Formula; Space group; System; Functional; κL along the highest-κ direction at 900 K (r2SCAN, BTE) [W/m·K]; Isotopically pure average lattice thermal conductivity at 900 K (r2SCAN, BTE) [W/m·K]; Four-phonon scattering fraction for heat-carrying modes at 900 K from the Boltzmann transport equation with r2SCAN [%]; κ-weighted median phonon MFP (r2SCAN, BTE, 900 K) [nm]; r2SCAN-BTE κl ∥ a at 900 K [W/m·K]; b-axis lattice thermal conductivity at 900 K from the Boltzmann transport equation with r2SCAN [W/m·K]
zinc-blende GaAs; F-43m; temperature: 900; r2SCAN meta-GGA; 11.80; 11.86; 24.3; 51.5; 11.80; 11.80